Relaxed structures from a DFT study of Na on Zn's site at the Te core of the 30° Shockley partial in ZnTe (F-43m)

They can include metastable forms and reference structures, such as a clean host or a free molecule. Learned potentials proposed many of the starting structures, and made any amorphous part.

The defect in the dipole's cell (NaTe288Zn287, charge +3), relaxed in r2SCAN:
576
Lattice="23.1802 -21.2111 1.0321 21.8721 21.2111 -1.1864 0 0 17.2967" pbc="T T T"
Zn 14.393 11.005 -0.466
Zn 29.377 11.048 -0.505
Te 29.378 13.679 -0.45
Zn 19.42 7.476 -0.361
Zn 26.913 7.52 -0.403
Te 19.416 10.127 -0.384
Te 26.897 10.157 -0.415
Zn 21.914 11.021 -0.371
Te 14.426 13.668 -0.448
Zn 16.941 14.537 -0.361
Zn 24.439 14.568 -0.364
Zn 24.497 3.978 -0.268
Te 24.435 6.618 -0.347
Te 21.943 13.671 -0.341
Te 24.512 17.217 -0.286
Zn 19.522 18.091 -0.244
Te 27.232 -0.444 -0.053
Zn 22.187 0.442 -0.068
Zn 29.667 0.51 -0.071
Te 19.695 -0.453 -0.043
Te 24.941 -3.968 0.125
Zn 19.9 -3.096 0.124
Zn 27.434 -3.093 0.148
Te 17.414 -3.979 0.222
Te 12.203 -0.697 0.192
Zn 17.486 -6.63 0.292
Te 32.589 -3.904 0.273
Te 14.995 -7.502 0.44
Zn 32.57 -6.595 0.361
Zn 12.447 -3.308 0.441
Zn 10.003 -6.719 0.632
Zn 35.131 -3.139 0.652
Te 9.986 -4.101 0.788
Te 40.184 -4.017 0.753
Zn 5.143 -3.113 0.847
Te 42.842 -0.463 0.928
Te 35.367 -0.452 0.956
Zn 40.373 0.444 0.972
Te 5.253 -0.453 1.096
Zn 2.764 0.469 1.083
Te 40.557 3.086 1.189
Zn 5.505 4.006 1.278
Zn 35.69 4.093 1.341
Te 10.582 3.118 1.39
Te 35.674 6.704 1.421
Zn 8.091 7.516 1.409
Zn 33.174 0.733 1.546
Te 33.179 3.292 1.604
Zn 13.037 4.012 1.616
Te 13.146 6.644 1.63
Zn 30.644 7.579 1.625
Te 30.642 10.201 1.644
Zn 15.661 7.484 1.738
Te 15.659 10.137 1.709
Zn 28.157 14.581 1.734
Te 18.223 3.059 1.847
Zn 28.214 4.019 1.825
Te 20.676 6.594 1.814
Te 28.18 6.65 1.754
Zn 23.169 7.492 1.813
Te 23.159 10.138 1.792
Zn 18.165 11.012 1.774
Zn 25.648 11.038 1.757
Te 18.193 13.664 1.8
Te 25.668 13.683 1.793
Zn 20.698 14.553 1.826
Te 25.763 3.09 1.903
Zn 20.731 3.948 1.891
Te 20.764 17.203 1.904
Zn 23.271 18.11 1.893
Te 15.779 -0.465 2.1
Te 23.474 -0.45 2.095
Te 30.968 -0.434 2.114
Zn 18.333 0.421 2.061
Zn 25.946 0.455 2.081
Te 26.165 -18.095 2.275
Zn 21.183 -17.212 2.318
Te 21.164 -3.975 2.29
Te 28.737 -3.954 2.331
Zn 23.653 -3.094 2.265
Te 21.251 -14.569 2.398
Te 28.75 -14.555 2.375
Zn 23.749 -13.673 2.369
Te 23.777 -11.025 2.397
Zn 26.276 -10.14 2.402
Te 18.749 -7.502 2.441
Te 26.273 -7.486 2.374
Zn 21.242 -6.622 2.374
Zn 28.775 -6.617 2.417
Zn 16.125 -3.103 2.366
Zn 31.248 -3.109 2.384
Zn 16.304 -13.654 2.497
Te 16.288 -11.022 2.548
Te 31.295 -11.031 2.463
Zn 18.782 -10.145 2.453
Te 33.829 -7.491 2.547
Zn 33.806 -10.167 2.585
Zn 13.734 -6.641 2.627
Zn 11.275 -10.171 2.715
Zn 36.353 -6.665 2.741
Te 13.67 -3.995 2.655
Te 11.26 -7.544 2.78
Te 36.406 -3.995 2.817
Na 11.858 0.8 2.811
Zn 38.944 -3.132 2.919
Te 6.329 -3.988 3.014
Zn 8.791 -3.005 2.997
Te 8.971 -0.403 3.026
Te 39.104 -0.47 3.118
Zn 36.671 0.499 3.141
Zn 44.093 0.455 3.101
Te 1.516 -0.445 3.222
Zn 6.565 0.499 3.271
Te 6.758 3.146 3.435
Zn 39.355 4.002 3.363
Te 36.85 3.12 3.474
Zn 9.303 4.051 3.473
Te 9.326 6.686 3.608
Zn 34.424 7.563 3.607
Te 11.882 10.157 3.74
Zn 31.881 4.125 3.786
Te 31.917 6.73 3.769
Zn 11.855 7.491 3.778
Zn 29.382 11.057 3.822
Te 14.412 3.016 3.855
Te 16.904 6.574 3.919
Zn 26.914 7.521 3.92
Te 19.406 10.119 3.941
Te 26.901 10.159 3.91
Zn 14.396 11.009 3.864
Te 14.428 13.671 3.879
Te 29.388 13.691 3.879
Te 29.48 3.127 3.99
Zn 16.94 3.921 3.988
Te 24.436 6.616 3.976
Zn 19.409 7.467 3.969
Zn 21.904 11.015 3.955
Te 21.93 13.665 3.985
Zn 16.943 14.538 3.963
Zn 24.423 14.566 3.964
Te 24.48 17.215 4.05
Te 22.015 3.076 4.066
Zn 24.495 3.976 4.053
Zn 19.524 18.092 4.075
Te 19.686 -0.456 4.222
Zn 22.178 0.437 4.22
Zn 29.666 0.509 4.246
Te 27.232 -0.445 4.256
Zn 24.914 -17.201 4.444
Te 24.939 -3.969 4.436
Zn 19.891 -3.095 4.437
Zn 14.692 0.387 4.415
Te 22.409 -18.109 4.466
Te 24.992 -14.554 4.522
Zn 27.499 -13.667 4.539
Te 22.507 -7.5 4.532
Zn 25.001 -6.62 4.525
Te 17.409 -3.983 4.52
Zn 27.433 -3.094 4.465
Te 17.524 -14.574 4.634
Zn 20.02 -13.679 4.567
Te 20.03 -11.036 4.6
Te 27.534 -11.012 4.565
Zn 22.525 -10.148 4.558
Zn 30.043 -10.138 4.618
Te 30.057 -7.47 4.592
Zn 17.49 -6.631 4.603
Te 32.589 -3.903 4.598
Zn 15.035 -10.163 4.724
Zn 32.569 -6.594 4.686
Te 15.008 -7.527 4.753
Te 12.537 -11.026 4.853
Zn 12.461 -3.102 4.886
Zn 10.009 -6.666 4.959
Zn 35.132 -3.138 4.977
Te 10.01 -4.035 5.069
Te 40.185 -4.017 5.076
Zn 5.097 -3.082 5.188
Te 42.839 -0.462 5.249
Te 35.369 -0.451 5.282
Zn 10.033 0.386 5.306
Zn 40.371 0.446 5.295
Te 5.225 -0.428 5.353
Zn 2.759 0.479 5.395
Te 12.486 -0.573 5.521
Te 40.554 3.089 5.51
Zn 5.478 4.024 5.579
Te 10.494 3.052 5.661
Zn 35.69 4.084 5.664
Te 35.676 6.693 5.742
Zn 8.064 7.552 5.756
Zn 33.171 0.728 5.87
Te 33.178 3.287 5.928
Zn 13.052 3.853 5.946
Zn 30.647 7.574 5.947
Te 13.105 6.533 5.956
Te 15.639 10.099 6.034
Te 30.645 10.197 5.967
Zn 28.217 4.019 6.146
Te 20.686 6.604 6.138
Te 28.182 6.65 6.076
Zn 15.616 7.435 6.064
Zn 23.178 7.498 6.136
Te 23.16 10.141 6.115
Zn 18.145 10.991 6.099
Zn 25.649 11.037 6.079
Te 18.181 13.648 6.125
Te 25.662 13.681 6.116
Zn 28.148 14.578 6.053
Te 18.26 3.059 6.173
Te 25.769 3.091 6.221
Zn 20.752 3.963 6.215
Zn 20.684 14.544 6.152
Te 20.745 17.197 6.232
Zn 23.243 18.111 6.221
Te 23.489 -0.448 6.39
Te 30.962 -0.434 6.435
Zn 18.547 0.43 6.431
Zn 25.957 0.455 6.39
Te 16.098 -0.498 6.531
Te 26.144 -18.086 6.604
Zn 21.181 -17.21 6.638
Te 21.18 -3.98 6.592
Zn 23.664 -3.09 6.579
Te 21.248 -14.567 6.719
Te 28.736 -14.54 6.709
Zn 23.748 -13.671 6.688
Te 23.773 -11.022 6.719
Zn 26.274 -10.138 6.722
Te 18.763 -7.516 6.747
Te 26.269 -7.484 6.696
Zn 21.251 -6.627 6.69
Zn 28.772 -6.616 6.738
Te 28.732 -3.952 6.653
Zn 16.196 -3.143 6.718
Zn 31.244 -3.109 6.706
Zn 16.311 -13.679 6.812
Te 31.287 -11.005 6.804
Zn 18.791 -10.158 6.769
Te 16.302 -11.053 6.854
Zn 33.804 -10.159 6.915
Te 33.829 -7.485 6.875
Zn 11.275 -10.173 7.033
Zn 13.772 -6.711 6.955
Te 13.746 -4.083 6.981
Te 11.27 -7.545 7.092
Zn 36.353 -6.662 7.067
Te 36.408 -3.993 7.143
Zn 38.948 -3.131 7.244
Te 6.311 -3.99 7.336
Zn 8.805 -3.125 7.251
Te 39.107 -0.469 7.444
Zn 44.085 0.456 7.426
Te 8.874 -0.469 7.494
Te 1.504 -0.443 7.538
Zn 6.426 0.484 7.541
Zn 36.673 0.498 7.468
Zn 39.357 4.001 7.69
Te 6.712 3.122 7.751
Te 36.85 3.118 7.8
Zn 9.246 3.985 7.804
Te 9.318 6.634 7.918
Zn 34.423 7.548 7.926
Zn 31.88 4.12 8.11
Te 31.916 6.724 8.093
Zn 11.847 7.461 8.086
Te 11.876 10.132 8.059
Zn 29.385 11.05 8.144
Te 14.432 2.98 8.181
Te 16.904 6.563 8.239
Zn 26.923 7.524 8.244
Te 26.903 10.161 8.232
Zn 14.388 10.998 8.184
Te 14.424 13.662 8.202
Te 29.386 13.683 8.196
Te 29.478 3.126 8.315
Zn 16.951 3.91 8.303
Te 24.446 6.625 8.299
Zn 19.409 7.466 8.29
Te 19.404 10.117 8.265
Zn 21.902 11.014 8.278
Te 21.926 13.664 8.309
Zn 16.939 14.533 8.288
Zn 24.42 14.563 8.287
Te 22.046 3.084 8.387
Zn 24.517 3.987 8.376
Te 24.469 17.213 8.371
Zn 19.521 18.091 8.407
Te 19.842 -0.466 8.573
Te 27.226 -0.443 8.581
Zn 22.295 0.45 8.561
Zn 29.662 0.508 8.57
Zn 14.857 0.412 8.688
Te 22.397 -18.107 8.793
Zn 24.899 -17.193 8.767
Zn 25 -6.617 8.85
Te 17.493 -4.032 8.843
Te 24.937 -3.965 8.76
Zn 19.958 -3.11 8.764
Zn 27.431 -3.092 8.79
Te 24.981 -14.548 8.85
Zn 20.019 -13.68 8.893
Zn 27.484 -13.654 8.865
Te 20.028 -11.036 8.928
Te 27.526 -11.002 8.893
Zn 22.524 -10.147 8.883
Te 22.505 -7.498 8.858
Te 30.052 -7.459 8.921
Zn 17.53 -6.675 8.929
Te 32.586 -3.899 8.922
Te 17.523 -14.576 8.964
Zn 15.057 -10.235 9.038
Zn 30.033 -10.122 8.953
Zn 32.566 -6.589 9.011
Te 15.061 -7.613 9.054
Te 12.542 -11.043 9.166
Zn 12.512 -3.329 9.186
Zn 10.012 -6.704 9.272
Zn 35.131 -3.137 9.301
Te 10.008 -4.066 9.378
Te 40.183 -4.02 9.404
Zn 5.083 -3.088 9.511
Te 35.367 -0.451 9.607
Te 42.844 -0.462 9.582
Zn 40.375 0.445 9.625
Te 12.465 -0.667 9.701
Te 5.19 -0.43 9.685
Zn 2.725 0.482 9.714
Zn 10.036 0.49 9.655
Te 40.553 3.089 9.841
Zn 5.461 4.029 9.903
Te 10.536 3.075 9.976
Zn 35.689 4.084 9.99
Te 35.674 6.694 10.069
Zn 8.066 7.53 10.07
Zn 33.169 0.728 10.197
Te 33.177 3.286 10.254
Zn 13.123 3.87 10.275
Te 13.114 6.54 10.272
Zn 30.647 7.57 10.272
Te 30.643 10.192 10.291
Te 28.183 6.651 10.403
Zn 15.629 7.442 10.381
Te 15.642 10.104 10.355
Te 23.164 10.148 10.438
Zn 18.149 10.995 10.423
Zn 25.653 11.04 10.401
Te 25.665 13.685 10.438
Zn 28.153 14.569 10.373
Te 18.294 3.072 10.488
Zn 20.782 3.974 10.531
Zn 28.221 4.02 10.474
Te 20.696 6.614 10.459
Zn 23.187 7.505 10.458
Te 18.185 13.652 10.45
Zn 20.689 14.547 10.478
Te 25.773 3.094 10.551
Te 20.756 17.2 10.561
Zn 23.26 18.11 10.554
Zn 18.659 0.458 10.72
Zn 25.977 0.458 10.735
Te 16.234 -0.522 10.76
Te 23.514 -0.445 10.758
Te 30.959 -0.432 10.762
Te 26.132 -18.086 10.927
Te 21.197 -3.982 10.943
Zn 23.68 -3.09 10.917
Zn 21.179 -17.209 10.968
Te 21.244 -14.565 11.049
Te 28.729 -14.539 11.028
Zn 23.743 -13.669 11.019
Te 23.769 -11.02 11.048
Te 26.265 -7.48 11.024
Zn 21.259 -6.629 11.026
Te 28.729 -3.948 10.98
Zn 16.273 -3.173 11.009
Zn 31.241 -3.106 11.031
Zn 16.312 -13.683 11.148
Te 31.287 -11.022 11.121
Zn 18.792 -10.165 11.103
Zn 26.268 -10.135 11.053
Te 18.773 -7.523 11.095
Zn 28.767 -6.611 11.069
Te 16.302 -11.058 11.201
Zn 33.802 -10.168 11.232
Te 33.827 -7.492 11.195
Zn 13.81 -6.851 11.237
Te 13.861 -4.23 11.217
Zn 11.279 -10.206 11.348
Te 11.285 -7.581 11.395
Zn 36.351 -6.667 11.389
Te 36.405 -3.996 11.466
Zn 8.791 -3.133 11.552
Zn 38.943 -3.132 11.568
Te 6.307 -3.995 11.651
Te 8.822 -0.468 11.78
Te 39.105 -0.47 11.769
Zn 6.402 0.542 11.834
Zn 36.672 0.5 11.793
Zn 44.092 0.454 11.76
Te 1.519 -0.443 11.88
Zn 39.355 4.003 12.02
Te 36.849 3.12 12.127
Te 6.729 3.151 12.066
Zn 9.282 3.99 12.128
Te 9.327 6.634 12.238
Zn 34.424 7.554 12.255
Zn 31.882 4.122 12.436
Te 31.917 6.726 12.419
Zn 11.855 7.469 12.407
Te 11.879 10.137 12.378
Te 14.504 3.04 12.491
Zn 14.392 11 12.506
Zn 29.388 11.057 12.47
Te 14.425 13.664 12.524
Te 29.399 13.694 12.516
Te 12.617 -0.705 12.571
Te 29.48 3.127 12.643
Zn 17.007 3.956 12.618
Te 16.926 6.598 12.559
Te 24.446 6.627 12.624
Zn 19.429 7.486 12.612
Zn 26.923 7.528 12.57
Te 19.416 10.134 12.589
Te 26.906 10.166 12.556
Zn 21.915 11.025 12.604
Te 21.94 13.674 12.635
Zn 16.94 14.534 12.612
Zn 24.435 14.568 12.617
Te 22.04 3.086 12.719
Zn 24.514 3.988 12.704
Te 24.499 17.22 12.704
Zn 19.521 18.09 12.731
Zn 14.994 0.465 12.823
Te 19.798 -0.455 12.937
Te 27.233 -0.441 12.924
Zn 22.265 0.452 12.909
Zn 29.668 0.51 12.904
Te 22.402 -18.108 13.121
Zn 24.903 -17.196 13.098
Te 24.941 -3.965 13.099
Zn 19.952 -3.101 13.1
Zn 27.434 -3.09 13.122
Te 24.984 -14.551 13.178
Zn 20.017 -13.679 13.224
Zn 27.488 -13.662 13.194
Te 27.528 -11.008 13.218
Zn 22.522 -10.146 13.215
Te 22.506 -7.498 13.196
Te 30.053 -7.468 13.243
Zn 25.001 -6.617 13.182
Te 17.48 -4.015 13.196
Te 32.585 -3.902 13.245
Te 17.521 -14.573 13.301
Te 20.027 -11.035 13.264
Zn 30.038 -10.135 13.275
Zn 17.521 -6.663 13.262
Zn 32.566 -6.593 13.332
Zn 12.55 -3.337 13.292
Zn 15.053 -10.218 13.385
Te 15.05 -7.591 13.416
Te 12.54 -11.036 13.5
Zn 10.035 -6.726 13.572
Te 10.066 -4.09 13.622
Zn 35.129 -3.138 13.624
Te 40.183 -4.019 13.726
Zn 10.421 0.44 13.687
Zn 5.125 -3.123 13.864
Te 35.367 -0.451 13.93
Te 42.841 -0.464 13.907
Zn 40.373 0.445 13.948
Te 5.259 -0.442 14.008
Zn 2.755 0.475 14.054
Te 10.62 3.044 14.247
Te 40.555 3.088 14.166
Zn 5.487 4.025 14.24
Zn 35.69 4.09 14.317
Te 35.674 6.7 14.398
Zn 8.083 7.521 14.403
Zn 33.174 0.732 14.524
Te 33.178 3.29 14.58
Zn 13.157 3.904 14.585
Te 13.126 6.567 14.589
Zn 30.647 7.576 14.596
Te 30.646 10.199 14.616
Te 28.183 6.652 14.728
Zn 15.639 7.458 14.705
Te 15.648 10.117 14.679
Zn 18.156 11.002 14.748
Zn 25.668 11.063 14.726
Zn 28.201 14.632 14.699
Te 18.265 3.078 14.824
Zn 28.217 4.021 14.799
Te 20.696 6.614 14.783
Zn 23.188 7.51 14.783
Te 23.177 10.157 14.762
Te 18.188 13.657 14.774
Te 25.705 13.715 14.761
Zn 20.693 14.548 14.803
Te 25.768 3.093 14.879
Zn 20.763 3.97 14.862
Te 20.758 17.201 14.882
Zn 23.259 18.108 14.878
Te 16.019 -0.491 15.063
Te 23.49 -0.445 15.098
Te 30.967 -0.433 15.091
Zn 18.501 0.45 15.052
Zn 25.959 0.458 15.067
Zn 23.669 -3.09 15.248
Te 26.155 -18.091 15.253
Zn 21.181 -17.21 15.294
Zn 23.745 -13.671 15.346
Te 26.27 -7.484 15.35
Te 21.183 -3.976 15.28
Te 28.734 -3.952 15.307
Zn 16.191 -3.146 15.329
Te 21.247 -14.567 15.375
Te 28.741 -14.545 15.357
Te 23.772 -11.023 15.374
Te 31.293 -11.03 15.444
Zn 18.786 -10.151 15.434
Zn 26.272 -10.138 15.377
Te 18.758 -7.508 15.433
Zn 21.249 -6.624 15.357
Zn 28.772 -6.615 15.391
Zn 31.246 -3.109 15.357
Zn 16.308 -13.668 15.481
Te 16.295 -11.039 15.545
Te 33.827 -7.49 15.517
Te 13.728 -4.053 15.524
Zn 33.804 -10.165 15.553
Zn 13.765 -6.696 15.553
Zn 11.279 -10.174 15.678
Te 11.27 -7.544 15.736
Zn 36.352 -6.665 15.712
Te 36.406 -3.996 15.789
Zn 9.041 -3.126 15.869
Zn 38.944 -3.132 15.892
Te 6.459 -3.914 15.97
Te 9.775 -0.532 16.051
Te 39.103 -0.47 16.092
Zn 36.672 0.5 16.116
Zn 44.096 0.455 16.079
Te 1.524 -0.446 16.202
Zn 6.082 0.651 16.227
Zn 39.355 4.004 16.343
Te 6.799 3.131 16.389
Te 36.85 3.121 16.451
Zn 9.415 3.915 16.478
Te 9.343 6.592 16.55
Zn 34.423 7.57 16.579
Te 31.917 6.734 16.743
Zn 11.854 7.478 16.73
Te 11.878 10.145 16.7
Te 14.417 3.073 16.837
Zn 31.881 4.128 16.76
Zn 16.948 3.94 16.949
Te 16.915 6.59 16.884
Te 22.018 3.079 17.045
Te 29.48 3.128 16.966
Zn 14.631 0.46 17.062
Te 22.409 -18.109 17.442
Zn 24.913 -17.201 17.425
Te 24.991 -14.555 17.499
Zn 20.018 -13.677 17.547
Zn 27.494 -13.663 17.52
Te 27.533 -11.01 17.54
Zn 22.524 -10.147 17.538
Te 22.506 -7.498 17.517
Zn 25.002 -6.62 17.504
Te 17.523 -14.572 17.623
Te 20.029 -11.033 17.585
Zn 30.042 -10.133 17.595
Te 30.057 -7.468 17.565
Zn 15.03 -10.144 17.706
Te 12.535 -11.017 17.826
